DFT results

SiIOC(CH3)(CHC(CH3)(O)) adsorbed on Ru/Si-terminated CsCl-type RuSi(110) by rev-vdW-DF2 => shortest bond from adsorbate O to surface Ru 2.22 Å, shortest bond from adsorbate C to surface Ru 2.41 Å, shortest bond from adsorbate Si to surface Ru 2.38 Å, shortest bond from adsorbate Si to surface Si 2.74 Å, longest C-C bond length within the adsorbate 1.51 Å, longest C-O bond length within the adsorbate 1.32 Å
adsorbed H₂O on Ru(0001) by rev-vdW-DF2 => shortest bond from adsorbate O to surface Ru 2.28 Å, O-H bond length within the adsorbate 0.98 Å
methanol on the bare RuO₂(110) surface, coverage 0.85 per nm², intact by RPBE (remark: the slab's magnetism is unchecked) => shortest bond from adsorbate O to surface Ru 2.23 Å
N₂O on unpassivated RuAl(110), coverage 1.00 per nm², intact by r2SCAN+rVV10 (remark: at best metastable, as a reacted form is lower in r2SCAN+rVV10) => shortest bond from adsorbate O to surface Ru 2.03 Å, shortest bond from adsorbate N to surface Ru 1.88 Å, largest change in N-O bond length on adsorption 0.170 Å, largest change in N-N bond length on adsorption 0.080 Å